AsBaF<sub>7</sub> [P-1] by DFT (r2SCAN) → V<sub>zz</sub> at the Ba nucleus 12.5 ×10²¹ V/m², EFG asymmetry (Ba) 0.93, absolute value of the nuclear quadrupole coupling constant of barium 71.3 MHz, Ba NQR frequency ν<sub>NQR</sub> (highest line) 40.5 MHz, V<sub>zz</sub> at the As nucleus -0.38 ×10²¹ V/m², EFG asymmetry (As) 0.13
barium nickel palladium antimonide (Ba<sub>2</sub>NiPdSb<sub>2</sub>) [P-6m2] by r2SCAN+rVV10 → V/N 28.8 Å3/atom
ytterbium manganese germanide (YbMn<sub>2</sub>Ge<sub>2</sub>) [I4/mmm] by DFT (r2SCAN) → unsigned on-site spin magnetic moment (Mn, w/ SOC) 3.56 Bohr magnetons
lead lanthanum bromide (PbLa<sub>2</sub>Br<sub>8</sub>) [C2/m] by r2SCAN+rVV10 → hole density-of-states effective mass 2.6 m_e, effective density of states for holes at T = 300 K 1e+20 cm^-3, ΔE(VB1–VB2) 0.42 eV
Zr2Cr3Fe [Amm2] by DFT (r2SCAN) → net spin moment 0.23 μ_B/atom
intermetallic Ru<sub>2</sub>TaSn [I4/mmm], 119Sn nuclear gamma resonance (NGR) spectrum by DFT (r2SCAN) → Sn Mössbauer isomer shift with respect to CaSnO<sub>3</sub> or SnO<sub>2</sub> 1.20 mm/s, Sn quadrupole splitting -0.14 mm/s, V<sub>zz</sub> at the Sn nucleus 1.63 ×10²¹ V/m², EFG asymmetry (Sn) 0.00
Cl<sub>6</sub>NaO<sub>2</sub>W<sub>2</sub> [Imm2] by r2SCAN+U+rVV10 → unsigned on-site spin magnetic moment (O, w/ SOC) 0.13 Bohr magnetons, total m<sub>s</sub> (with SOC) 0.33 μB per formula unit
yttrium tungsten germanide (YWGe<sub>3</sub>) [P6<sub>3</sub>/mmc] by DFT (r2SCAN) → average Bader volume of Y 15.8 Å³, average Bader volume of W 17.3 Å³, average Bader volume of Ge 20.5 Å³
intermetallic Cs<sub>5</sub>AgBi<sub>2</sub> [R-3m] by r2SCAN+rVV10 shifted to the HSE06 gap → computed absorption edge offset above E<sub>g</sub> 0.67 eV, photon energy at which the direct absorption coefficient reaches 10 μm⁻¹ 1.87 eV, coefficient of direct absorption for 589 nm light 20 per μm, ideal solar cell efficiency η (thickness L = 0.5 μm, direct absorption) 15.6 %
potassium copper palladium sulfide (KCuPdS<sub>5</sub>) [P2<sub>1</sub>/m] by DFT (r2SCAN) → ΔH<sub>f</sub> -0.54 eV atom⁻¹
intermetallic Ca<sub>3</sub>Zn<sub>3</sub>Al [Cmcm] by DFT (r2SCAN) → ε<sub>2</sub> at 0.5 eV excluding the intraband (Drude) term 79, ε<sub>2</sub> at 0.75 eV excluding the intraband (Drude) term 57, ε<sub>2</sub> at 1 eV excluding the intraband (Drude) term 38, ε<sub>2</sub> at 1.25 eV excluding the intraband (Drude) term 28, ε<sub>2</sub> at 1.5 eV excluding the intraband (Drude) term 27, ε<sub>2</sub> at 2 eV excluding the intraband (Drude) term 14
intermetallic Y<sub>2</sub>HfIr<sub>2</sub>In<sub>3</sub> [Amm2] by DFT (r2SCAN) → C44 37.7 GPa, C55 53.9 GPa, C66 65.8 GPa
HT-TiPtGe [Pnma] by DFT (r2SCAN) → percentage of solar radiation absorbed by an opaque slab 45 %, visible light transmission (VLT) through a 10 nm film 21 %, spectral extent of optical hyperbolicity 0.00 eV, mean imaginary part of the interband dielectric function from 800 to 2500 nm 37
lanthanum rhodium aluminum silicide (LaRhAl<sub>4</sub>Si<sub>2</sub>) [P4/mmm] by DFT (r2SCAN) → C11 181 GPa, C12 68.7 GPa, C13 66.1 GPa, C33 191 GPa, C44 70.5 GPa, C66 36.4 GPa
Rb2U3Po6 [C2/m] by r2SCAN+rVV10 → V<sub>zz</sub> at the Rb nucleus -2.59 ×10²¹ V/m², EFG asymmetry (Rb) 0.03, absolute value of the nuclear quadrupole coupling constant of rubidium 8.35 MHz, Rb NQR frequency ν<sub>NQR</sub> (highest line) 4.17 MHz
As<sub>2</sub>PSc<sub>4</sub>Se [P2/m] by DFT (r2SCAN) → bulk elastic modulus 94 GPa